the argon–selenium neutral-atom pair in isolation (collision treated classically, repulsive wall only, lowest state found, as a function of relative translational energy) was studied in scalar-relativistic PBE0 (remark: not checked against measurements), where its diffusion cross section at 100 eV equals 3.91 Å², its diffusion cross section at 300 eV equals 2.30 Å², its diffusion cross section at 1000 eV equals 1.11 Å² and its diffusion cross section at 3000 eV equals 0.539 Å².
Within HSE06 (partly with r²SCAN force constants) + T-matrix and Boltzmann transport, In on Ga's site in wurtzite GaN in P63mc (neutral, averaged over directions) (remark: the same calculation in r2SCAN missed its lab check) is found to have a critical defect density nc for a 10% loss of lattice thermal conductivity (LTC) at room temperature of 1.3e+19 cm⁻³ and a critical defect density nc for a 50% loss of lattice thermal conductivity (LTC) at room temperature of 2.2e+20 cm⁻³.
Within ωB97M(2)//PBE0-D3(BJ), the gas-phase reaction Ti(vinyl)(OMe)3 → TiH(OMe)3 + C2H2 (remark: not checked against measurements) is found to have a HTS − H_reactants at 298 K, single step of 200.3 kJ/mol.
an N vacancy with added H near the interface of pseudomorphic Al0.25Ga0.75N on GaN(0001) (1.6 Å into the GaN from interface 1, the Ga face, (0001), of GaN against Al0.25Ga0.75N) was studied in r2SCAN (remark: one site in one model; a metastable level in HSE06; its depth differs with its charge; the same calculation in HSE06 missed its lab check), where its +1/0 trap level above the GaN valence band edge equals 1.48 eV.
I on As's site in zinc-blende InAs in F-43m was studied in DD-RSH-CAM + a hydrogenic model with r²SCAN's band mass (remark: spin-orbit coupling matters here, and is left out; this method missed its lab check), where its transition level ε(2+/+) measured from the VBM equals 0.52 eV, its transition level ε(2+/+) measured down from the CBM equals 0.01 eV, its transition level ε(+/0) measured from the VBM equals 0.53 eV and its transition level ε(+/0) measured down from the CBM equals 0.00 eV.
Within ωB97M-V/C-PCM//B3LYP-D4, the aqueous cleavage of the Si-H bond of Si(SiH3)3-H (a cluster model of silicon) by HF with HCl (explicit solvation by 3 extra waters, 1 molar etchant in preassociated form, direct channel, not via an adduct) (remark: this method missed its lab check; the change with temperature is unreliable) is found to have a log10 of the pseudo-first-order Eyring rate constant per bond in s⁻¹ at 80 °C and 1 mol/L preassociated etchant of -4.3.
Within r²SCAN+rVV10, a 5-monolayer MoS2 film with AbA BaB AbA BaB AbA stacking order (stacking listed bottom to top, anions in uppercase) is found to have a lattice constant (fixed at the monolayer value) of 3.171 Å.
Within CCSD(T)//PBE0-D3(BJ), the gas-phase reaction ZrEtCl3 → ZrEtCl2 + Cl (remark: not checked against measurements) is found to have a DH_298 (bond dissociation enthalpy) of 489.1 kJ/mol.
The reaction As (adatom) + Si (top layer) → As (top layer) + Si (adatom) (an adatom's exchange into the top layer) on clean, fully strained Si0.75Ge0.25(001)-2×1, lattice-matched in plane to Si (strain −1.0%) (2.36 nm² supercell) was studied in transition-state theory on rev-vdW-DF2//r²SCAN+rVV10 (remark: not checked against measurements; a bare dimer is flat rather than buckled in some state; one random arrangement of the alloy), where its base-10 logarithm of the barrier-crossing rate constant in s⁻¹ at 400 °C equals 4.3, its base-10 logarithm of the barrier-crossing rate constant in s⁻¹ at 600 °C equals 6.3, its base-10 logarithm of the barrier-crossing rate constant in s⁻¹ at 800 °C equals 7.6 and its base-10 logarithm of the barrier-crossing rate constant in s⁻¹ at 1000 °C equals 8.5.
a shorted capacitor of wurtzite Al0.67Sc0.33N (0001) between Mo(110) electrodes (8 cation planes thick, ordered alloy with zigzag chains of the rarer cation, bcc Mo strained to fit the film, abrupt single-domain model, with 2/3 N added for each outermost cation at its top interface, polarized away from the top interface) was studied in r²SCAN+rVV10 (remark: the same calculation in HSE06 missed its lab check; an electrode reconstructed), where its φBn at the interface where P points from the electrode into the film equals 1.78 eV, its electron SBH at the interface on the head side of the polarization vector equals 1.37 eV, its hole injection barrier at the electrode from which the polarization points away equals 1.44 eV and its hole SBH at the interface on the head side of the polarization vector equals 1.85 eV.
Within r2SCAN, an O atom (bonded to 4 In at 2.09 to 2.46 Å) in In-Ga-Zn oxide (amorphous, 10:1:1 metal atomic ratio) (non-defective cell, melt-quench realization 1) (remark: such values missed their lab check; a learned potential made the glass; the sign means little, as η is near 1) is found to have a ¹⁷O quadrupolar coupling constant C_Q of 2.24 MHz and an asymmetry parameter of the nuclear quadrupole interaction of 0.98.
Within rev-vdW-DF2, the band of the antisymmetric Hf-Cl stretch of Cl bonded to Hf (2 modes per cell) at the reacting site after the step Ge-H* + HfCl4 → Ge-HfCl3* + HCl on Ge(111) with a full monolayer of H in on-top sites (1.2 nm² surface cell) (remark: the product may have lower forms) is found to have an average length of the bonds undergoing the stretching vibration of 2.308 Å.